Calculated properties

[r2SCAN+rVV10] α-quartz SiO2(10-10) with 7.6 vicinal silanols per nm², reaction O-H* + Si2Cl6 → O-Si(SiCl3)Cl2* + HCl (first ligand exchange; SiCl3 = trichlorosilyl), simulation box cross-sectional area: 1.31 nm2 (remark: this method missed its lab check on barriers): forward barrier from the adsorbed state = 0.67 eV, transition-state energy relative to the separated reactants = 0.07 eV, reverse barrier from the adsorbed products = 0.49 eV, overall barrier height including desorption, max(E_j − E_i) over all states i and later states j = 0.67 eV